compound  symmetry  system  method  remark  result
wurtzite Si0.5Ge0.5  -  under uniaxial strain of -1.2% in the [11-20] direction  DFT (LDA)  -  strain energy 1.560 meV atom⁻¹; stress along the uniaxial loading direction (positive for tension) -2.038 GPa
WO3  Pm-3m  +3% biaxial strain in the (001) plane, other dimensions held  DFT-PBEsol  -  strain energy 47.24 meV atom⁻¹; ⟨σ∥⟩ (tension positive) 17.27 GPa
rhombohedral ordered In0.25Ga0.5Al0.25Sb  R3m, no. 160  under uniaxial strain of +3% in the [0001] direction  DFT (r2SCAN)  -  strain energy 7.807 meV atom⁻¹; stress along the uniaxial loading direction (positive for tension) 2.715 GPa
CuAlO2  Pna21  +3% biaxial strain in the (010) plane  rigid-ion Morse (force field)  doubtful: it relaxed to a cell whose proportions differ from the given one's by over 8%  strain energy 10.94 meV atom⁻¹; ⟨σ∥⟩ (tension positive) 6.722 GPa
monoclinic Ga2NP  Pm, no. 6  ε_biax = +2% in the (100) plane  DFT-PBEsol  -  strain energy 8.991 meV atom⁻¹; ⟨σ∥⟩ (tension positive) 4.584 GPa
trigonal SrMn2As2  P-3m1, no. 164  ε_biax = -2% in the (0001) plane  PET-OMat-S (machine-learned potential)  not the ground state  strain energy 3.664 meV atom⁻¹; ⟨σ∥⟩ (tension positive) -1.479 GPa
BaSrO2  R-3m  -2.4% biaxial strain in the (11-20) plane  rigid-ion Morse (force field)  -  strain energy 8.332 meV atom⁻¹; ⟨σ∥⟩ (tension positive) -3.076 GPa
hexagonal ordered W0.5Mo0.5SSe  P-6m2, no. 187  under uniaxial strain of +1% in the [1-100] direction  rev-vdW-DF2  -  strain energy 1.080 meV atom⁻¹; stress along the uniaxial loading direction (positive for tension) 1.911 GPa
trigonal TiNbVN3  P3m1, no. 156  ε_biax = -0.8% in the (11-20) plane  CHGNet 0.3.0 (machine-learned potential)  -  strain energy 1.476 meV atom⁻¹; ⟨σ∥⟩ (tension positive) -2.917 GPa
monoclinic ordered PbS0.9Se0.1  C2/m, no. 12  under uniaxial strain of +1.5% in the [001] direction  PET-OMAD-S (machine-learned potential)  -  strain energy 0.773 meV atom⁻¹; stress along the uniaxial loading direction (positive for tension) 0.640 GPa
PbHfNP  -  sheet, +1.5% biaxial strain in its plane  MACE-MPA-0 (machine-learned potential)  -  strain energy 4.305 meV atom⁻¹; average in-plane stress σ2D (+ tensile, − compressive) 1.741 N/m
InAlP2  P3m1  +0.5% biaxial strain in the (0001) plane  PBE+D3  -  strain energy 0.542 meV atom⁻¹; ⟨σ∥⟩ (tension positive) 0.762 GPa
cubic lanthanum aluminum oxide  Pm-3m, no. 221  under uniaxial strain of -3% in the [110] direction  DFT-PBE  -  strain energy 11.12 meV atom⁻¹; stress along the uniaxial loading direction (positive for tension) -10.71 GPa
tetragonal ordered InP0.2As0.8  I-4, no. 82  under uniaxial strain of -3% in the [100] direction  DFT (LDA)  -  strain energy 4.308 meV atom⁻¹; stress along the uniaxial loading direction (positive for tension) -1.614 GPa
hcp Cu  P63/mmc  -1% biaxial strain in the (0001) plane  GFN1-xTB (tight binding)  -  strain energy 0.893 meV atom⁻¹; ⟨σ∥⟩ (tension positive) -1.201 GPa
tetragonal ordered Ba0.5Sr0.5HfO3  P4/mmm, no. 123  ε_biax = -1.5% in the (001) plane  PET-MAD-S 1.6+D3(BJ) (machine-learned potential)  -  strain energy 8.490 meV atom⁻¹; ⟨σ∥⟩ (tension positive) -6.604 GPa
rhombohedral Sb  R-3m  +2% biaxial strain in the (0001) plane  SevenNet-0 (machine-learned potential)  -  strain energy 4.445 meV atom⁻¹; ⟨σ∥⟩ (tension positive) 1.056 GPa
tetragonal BZO  I4/mcm, no. 140  under uniaxial strain of -1.5% in the [001] direction  DFT-PBEsol  -  strain energy 2.991 meV atom⁻¹; stress along the uniaxial loading direction (positive for tension) -4.362 GPa
tungsten disulphide  -  nanosheet, biaxially strained in plane by +1%  Stillinger-Weber (force field)  -  strain energy 2.699 meV atom⁻¹; average in-plane stress σ2D (+ tensile, − compressive) 1.495 N/m
In2AlN3  Cmc21  -2.4% biaxial strain in the (100) plane, other dimensions held  PET-OMat-S (machine-learned potential)  -  strain energy 17.28 meV atom⁻¹; ⟨σ∥⟩ (tension positive) -8.633 GPa
monoclinic ordered In1.5Ga1.5N2As  Cm, no. 8  ε_biax = +2% in the (001) plane  DFT-PBEsol  doubtful  strain energy 5.368 meV atom⁻¹
ordered Sb2S1.5Se0.5Te  -  nanosheet, uniaxial strain of +4% parallel to the shortest primitive vector, no Poisson relaxation  PET-OMat-S (machine-learned potential)  -  strain energy 8.208 meV atom⁻¹; 2D uniaxial stress σ (positive in tension) 2.174 N/m
BaSrTi2O6  Cm  -1% uniaxial strain along [010]  SevenNet-0+D3(BJ) (machine-learned potential)  -  strain energy 0.818 meV atom⁻¹; stress along the uniaxial loading direction (positive for tension) -2.067 GPa
hexagonal ordered W0.5Mo0.5Te2  P-6m2, no. 187  ε_biax = -0.8% in the (0001) plane  rev-vdW-DF2  -  strain energy 1.702 meV atom⁻¹; ⟨σ∥⟩ (tension positive) -1.224 GPa